At the PBEsol ΔSCF on r²SCAN geometries level, the calcium–titanium complex (CaZr–TiZr) in m-ZrO₂ (charge -2, atom: O with 1 Ti at 1.79 Å, 1 Zr at 2.16 Å and 1 Ca at 2.31 Å, 1.8 Å from the defect) (remark: such values missed their lab check) shows an O 1s core-level shift relative to the same site in the perfect crystal of -0.41 eV and an O 1s core-level shift with respect to the site-averaged pristine bulk value of -0.63 eV.

According to DFT-HSE06, an O dangling bond (backed by one Si) with added H near the interface of SiO2 on Si(111) (4.2 Å from interface 1 on the amorphous SiO₂ side) (remark: one site in one model; the defect moves or rebonds away from this site; its rebonding leaves an atom further out short of a bond; a lower structure may be missing; this method missed its lab check) has an energy gained by binding H, relative to interstitial H 5.3 Å into a-SiO₂, for EF at the centre of the Si gap of 1.92 eV and an EB for H relative to H_i 5.3 Å into a-SiO₂ (EF at Si CBM, EB > 0 bound) of 2.47 eV.

According to DFT-HSE06, the carbon–hydrogen complex (C_O–Hᵢ) in HfZrO₄ [Pc, #7] (at an O site coordinated by 1 Hf and 2 Zr (mean distance 2.11 Å), magnetic moment 0 μB in charge state +1 and 1 μB in charge state 0) (remark: a lower electronic state was found; one charge is never the lowest (negative U); such energies were too low in their lab check) has a vertical optical ionization energy, electron to the conduction band, initial charge state 0 of 4.90 eV.

At the r²SCAN on HSE06 geometries level, the oxygen–vacancy complex (ON–VB) in h-BN (at the measured lattice, charge -1, spin 1/2, about C2v symmetry, nucleus: B with 3 N at 1.44 to 1.46 Å, 3.8 Å from the atom with the most spin, mean of 2 alike) (remark: in a test radical the isotropic part was over 25% off the all-electron value) shows a ¹¹B isotropic HFCC of 5.85 MHz and a dipolar hyperfine coupling T of ¹¹B (A∥ = a_iso + 2T) of 0.78 MHz.

According to r²SCAN+rVV10, a free-standing (001) film of 6 cation layers cut from antipolar orthorhombic (Pbca) Hf0.5Zr0.5O2 (indexed on a 10.0 × 5.2 × 5.1 Å cell, Hf and Zr in alternate planes, bare, doped with 1 Si for Hf per 53 Å² cell, dopants in the second cation layer) (remark: this method missed its lab check) has a silicon segregation energy ΔE_seg (zero at the film center, negative = more stable) of -1.377 eV per Si.

According to rev-vdW-DF2, Al(CH₃)₂F/NiAl(100) (Al-terminated) (remark: some starts fell apart, so it may be short-lived) has a shortest Al-Al bond length at the adsorbate/surface interface of 2.68 Å, a minimum adsorbate–surface F–Al distance of 1.80 Å, a r(Al–C) within the adsorbate of 1.97 Å and a r(Al–F) within the adsorbate of 1.92 Å.

According to HSE06 on r²SCAN geometries, interstitial W in a-C:H (36 at.% H) (mean over the most stable site of each cell) (remark: not checked against measurements; the glass is a bond-switching model; an electronic state is unsure) has a (0/+1) level relative to the valence band maximum of 0.48 eV.

According to DFT-HSE06, the tungsten–vacancy complex (WIn–VZn) in monoclinic InGaZnO₄ [P2/m, #10] (Ga and Zn ordered in rows, charge 0, spin 1/2, on the In site with 6 O at a mean 2.19 Å, about C1 symmetry, nucleus: In with 6 O at 2.16 to 2.21 Å, 3.48 Å from the atom with the most spin) (remark: sensitive to the k-mesh) has a quadrupolar coupling constant CQ of ¹¹⁵In of 161 MHz, an electric field gradient asymmetry parameter of 0.42, a spin-up minus spin-down electron count in the atom's Voronoi cell of 0.004 electrons, a s-orbital spin population in the atom's PAW sphere of 0.004 electrons and a Np↑ − Np↓ in the atom's PAW sphere of 0.001 electrons.